{"formula": "LuInSn2", "sg": "P4/mmm", "xc": "r2SCAN+rVV10", "share of sunlight that a flat surface absorbs [%]": 23, "plasmonic quality −ε1/ε2 at 633 nm": 0.81, "reflectance at 633 nm [%]": 73, "transmittance of daylight through a film 10 nm thick [%]": 17, "contrast of the reflectance between polarisations at 633 nm [points]": 10, "mean ε2 of the transitions between bands from 800 to 2500 nm": 49.5}
{"formula": "triclinic Ca3La2YO3(BO3)3", "sg": "P1", "xc": "r2SCAN meta-GGA", "volume [Å³/atom]": 13.0}